Calculated properties

Ti11Sb5 [C2], neutral point defect N_i, 32-atom supercell by r2SCAN meta-GGA -> density of states within about 0.4 eV of the Fermi level 0.844 states/eV per atom